Simulation summary

With HSE06 hybrid DFT, we obtain for the magnesium hafnium oxide MgHfO₃ (space group R3c) a calculated band gap of 6.92 eV.
With r2SCAN+rVV10, we obtain for the (210) face of indium bismuth selenide In₂BiSe (space group P4/mmm) a surface energy of 0.45 J/m2.
In the lab, ZrO2 (phase not stated) shows a mean surface energy of 0.6 J/m². With r2SCAN meta-GGA, we obtain for the (011) face of antipolar orthorhombic ZrO₂ a surface energy of 1.57 J/m2.
Calculations on Ti2Cr2C3 (space group R-3m) with r2SCAN meta-GGA yield a shear modulus of 85 GPa and a Young's modulus of 217 GPa.
Calculations on double perovskite SnMgLa₂O₆ with r2SCAN meta-GGA yield a depth of the self-trapped electron's level of 1.98 eV, an electron self-trapping energy of 0.45 eV and a self-trapping energy of an electron on a metal or metalloid of 0.45 eV.
With r2SCAN+rVV10, we obtain for GdBiS3 (space group Pnma) an electrons' distance to the next band at their edge of 0.15 eV, a holes' least distance to the next band, among the states near their edge of 0.02 eV, a hole mass in the lightest direction of 0.53 mₑ, a hole mass in the heaviest direction of 5.56 mₑ, a distance from the holes' edge to the other spin's of 0.00 eV and a holes' distance to the next band at their edge of 0.23 eV.
With r2SCAN meta-GGA, we obtain for a neutral N vacancy in Ni₂Gd₃Si₂N₃ (space group I4/mmm) (N-rich) a formation energy of 2.98 eV.
Calculations on Co₁₆Ru₄₇Ga intermetallic (space group Cm) with r2SCAN meta-GGA yield a magnetic moment of 0.00 μB/atom.
With band alignment in G0W0 (on r2SCAN's bands), we obtain for the (110) face of BeZnGe₂N₄ (space group I4̄) (remark: from the mean of two faces 0.6 eV apart) an ionisation energy by G0W0 at the most stable face of 7.43 eV.
With r2SCAN+U, scaled to measurement, we obtain for the magnesium beryllium selenide MgBe₂Se₃ (space group Cc) an energy of Mn²⁺'s emission from r2SCAN+U of 2.16 eV.
With r2SCAN+rVV10, we obtain for the yttrium indium oxide Y₅In₂O₂ (space group Imma) (remark: with most of the surface rearranged) an elongation of the equilibrium shape of 1.05, a flatness of the equilibrium shape of 1.03, a share of the equilibrium shape on its main form of face of 34 %, a mean surface energy of the equilibrium shape of 1.108 J/m², a formation energy of a 5 nm particle of -1.503 eV per atom and a sphericity of the equilibrium shape of 0.95.
Calculations on spinel Al₂HgSe₄ with r2SCANh yield a calculated band gap of 1.48 eV.
With r2SCAN+rVV10, without spin-orbit coupling, averaged at 300 K, over all directions, we obtain for MgCu₂SiTe₄ (space group I4̄2m) a mean hole mass of 0.53 mₑ.
Calculations on the silver indium gallium oxide Ag₈InGa₇O₁₆ (space group R3̄m) with HSE06 hybrid DFT yield a magnetic moment of 0.00 μB/atom.
With r2SCAN meta-GGA, we obtain for LiNdGeO4 (space group Pbcn) a bulk modulus of 137 GPa.
With HSE06 hybrid DFT, we obtain for ReHg₈Cu₁₅Si₈Te₂₄S₈ (space group P1) a calculated band gap of 0.41 eV.